DFT results

When Sr2Y4Au4ZnAgIn6 (Imm2) is calculated with PBEsol, the density of states within about 0.4 eV of the Fermi level is 0.403 states/eV per atom.

When TiRh4ZnCdAl (P4mm) (+2% uniaxial strain parallel to [001]) is calculated with PBEsol, the density of states within about 0.4 eV of the Fermi level is 0.301 states/eV per atom, the energy relative to the unstrained cell is 2.499 meV/atom and the uniaxial stress, positive in tension is 2.869 GPa.

When Ba3Sr3Ir3Al2Ga (Cm) is calculated with LDA, the density of states within about 0.4 eV of the Fermi level is 0.831 states/eV per atom.

We ran HSEsol on Co2NiIr2Al5 (P-1) (P-1 order) (remark: doubtful: a missing or small moment may come from starting with too little spin, or none) and found that its density of states within about 0.4 eV of the Fermi level is 0.271 states/eV per atom.

When Y4AsSb2Se (P2/m) is calculated with HSE06, the density of states within about 0.4 eV of the Fermi level is 0.227 states/eV per atom.

We ran HSE06 on TaMo2 (P6_3/mmc) (at the lattice parameters of TaCr2) and found that its density of states within about 0.4 eV of the Fermi level is 0.649 states/eV per atom.

When Sc3Sb2Te (C2/m) (C2/m configuration) is calculated with LAK, the density of states within about 0.4 eV of the Fermi level is 0.429 states/eV per atom.

When ordered Ti4Si0.5Ge0.5C2S (Imm2) (pressure: 8 GPa) is calculated with PBEsol, the density of states within about 0.4 eV of the Fermi level is 0.322 states/eV per atom.

We ran r2SCAN+SOC on Pd2Cu13 (P-1) (biaxial ε_∥ = +3%, (001) plane) and found that its density of states within about 0.4 eV of the Fermi level is 0.300 states/eV per atom.

We ran r2SCAN-L on CV2 (Pbcn) (pressure: 10 GPa) and found that its density of states within about 0.4 eV of the Fermi level is 0.610 states/eV per atom.

When HfTaNb2Ni4Si8 (I4mm) (ferromagnetic) is calculated with PBEsol, the density of states within about 0.4 eV of the Fermi level is 0.582 states/eV per atom, the spin polarisation near the Fermi level is -1.52 % and the largest spin moment on one atom is 0.078 μB.

When La2PdGa3 (Fmmm) (at the lattice parameters of Sr2PdGa3) is calculated with r²SCAN, the density of states within about 0.4 eV of the Fermi level is 0.790 states/eV per atom.

When Ag9Cu3Sn4 (Pm) (biaxial ε_∥ = -4.5%, (010) plane) is calculated with PBEsol, the density of states within about 0.4 eV of the Fermi level is 0.267 states/eV per atom and the mean in-plane stress, positive in tension is -7.862 GPa.

We ran optB88-vdW on VGe2 (Pnma) and found that its density of states within about 0.4 eV of the Fermi level is 0.730 states/eV per atom.

We ran HSE06 on NiSi2P3 (Cm) (Cm configuration) and found that its density of states within about 0.4 eV of the Fermi level is 0.198 states/eV per atom.

We ran optPBE-vdW on Ru3CoCu6Al2 (Cm) and found that its density of states within about 0.4 eV of the Fermi level is 0.702 states/eV per atom, its spin polarisation near the Fermi level is -21.15 % and its largest spin moment on one atom is 1.573 μB.